Calculated properties

Within DFT-PBEsol, LiFeSb [P4/nmm] is found to have a ΔEf of -0.22 eV atom⁻¹. thortveitite-type In2Si2O7 (biaxially strained by +1.5% in the (100) plane) was studied in DFT (LDA), where its maximum distance from In to its first-shell neighbors equals 2.214 Å and its relative change in the (100) interplanar spacing equals -1.419 %. Ba2ZrSnO6 [P4/mmm, no. 123] was studied in DFT (r2SCAN), where its ΔEf equals -3.09 eV atom⁻¹. Within GFN1-xTB (tight binding), ordered NbW0.5Mo0.5Se4 [Imm2, no. 44] (biaxially strained by +2% in the (010) plane) is found to have a near-Fermi-level density of states (DOS, window half-width ≈ 0.4 eV) of 0.538 states/eV per atom, an elastic strain energy of 6.693 meV/atom and an average of the two in-plane principal stresses (tension taken as positive) of 2.736 GPa. Within PET-MAD-S 1.6 (machine-learned potential), TiMo2Si6 [C222] (+3% shear strain between [010] and [001]) is found to have an elastic strain energy of 5.056 meV/atom and a σ_shear of 4.091 GPa. Within DFT-PBEsol, ordered RuGe0.5Si0.5 [P2_1, no. 4] (biaxially strained by +1.5% in the (001) plane) is found to have a lattice parameter a of 4.825 Å, a unit-cell parameter b of 4.833 Å, a unit cell dimension c of 4.693 Å, a density of 9.191 g cm⁻³, a ⟨dNN⟩ of 2.413 Å and a distance from germanium to the closest atom in its first coordination shell of 2.435 Å. Within DFT-PBEsol, MgNiO2 [R-3m, no. 166] is found to have a maximum spin magnetic moment on a single atom of 1.527 μB. Pd was studied in GFN1-xTB (tight binding), where its K0 equals 150 GPa. Measurements on it find a bulk modulus of 189 GPa (fcc). Si3C5 [P-43m] (-2.25% biaxial strain in the (001) plane, other dimensions held) was studied in PBE+D3 (remark: without LO-TO splitting), where its maximum zone-center phonon frequency (no LO-TO splitting) equals 943 1/cm. Within revPBE, a sheet of Bi2InSb3S9 (remark: doubtful) is found to have an electron affinity χ of 4.73 eV. ordered Ta0.5Nb0.5N [P-6, no. 174] was studied in PET-MAD-S 1.6 (machine-learned potential), where its GH equals 167.4 GPa, its Young's modulus (Voigt–Reuss–Hill average) equals 415.2 GPa, its single-crystal elastic constant C11 equals 467.3 GPa, its single-crystal elastic constant C12 equals 205.3 GPa, its single-crystal elastic constant C13 equals 116.4 GPa and its single-crystal elastic constant C33 equals 585.6 GPa. Within DFT (LDA), orthorhombic GeS (remark: doubtful: it includes the strain energy of another functional's geometry) is found to have a ΔEf of -0.36 eV atom⁻¹. Measurements on it find a formation enthalpy of -69 kJ/mol (orthorhombic). Within DFT-PBEsol, CaYGaO4 [I4mm, no. 107] is found to have a conduction-band effective mass of 0.62 m₀. WO2 [R3m, no. 160] was studied in PBE+D3(BJ), where its GH equals 62.68 GPa, its Young's modulus (Voigt–Reuss–Hill average) equals 158.1 GPa and its ΔE relative to P63/mmc equals -0.33 meV/atom. Within MACE-MPA-0 (machine-learned potential), RbFeCl3 [P6_3/mmc, no. 194] (biaxially strained by +2% in the (0001) plane) is found to have a V/N of 27.3 Å3/atom. Within DFT (LDA), SnSbCl [P3m1, no. 156] (at 6 GPa) (remark: doubtful) is found to have a near-Fermi-level density of states (DOS, window half-width ≈ 0.2 eV) of 0.378 states/eV per atom.